{"compound": "Al6 Co3 Pt1 Ru2", "space_group": "P4/mmm, tetragonal", "method": "TPSS", "calculated bandgap energy [eV]": 0.0}
{"compound": "Cu2 Li1 S3 Se1 Ta1", "space_group": "Cm, monoclinic", "method": "AM05", "calculated bandgap energy [eV]": 1.8}
{"compound": "Al5 Nb1 Ti2", "space_group": "I4/mmm, tetragonal", "system": "+6.75% shear, axes [100] and [001]", "method": "optB88-vdW", "calculated bandgap energy [eV]": 0.0}
{"compound": "ordered Ga0.2Al0.8N", "space_group": "I4/m, tetragonal", "system": "-3% [100] uniaxial strain", "method": "DFT (r2SCAN)", "calculated bandgap energy [eV]": 4.0}
{"compound": "ZrNi2Ge", "space_group": "P63/mmc", "method": "r²SCAN+rVV10", "calculated bandgap energy [eV]": 0.0}
{"compound": "ramsdellite titanium dioxide", "space_group": "Pnma, orthorhombic", "method": "SCAN0", "calculated bandgap energy [eV]": 5.2, "lab value": "TiO2 (phase not stated): band gap 3.2 eV"}
{"compound": "Co1 Ti1", "space_group": "Pm-3m, cubic", "system": "under biaxial strain of +1% in the (110) plane", "method": "PBEsol+SOC", "calculated bandgap energy [eV]": 0.0, "lab value": "unstrained Co1 Ti1 (Pm-3m): band gap 0 eV (a metal, no gap)"}
{"compound": "Br1 I1 Sn1", "space_group": "Pnma, orthorhombic", "system": "+1.5% biaxial strain parallel to (001), zero out-of-plane strain", "method": "GW (G₀W₀@HSE06)", "calculated bandgap energy [eV]": 3.6}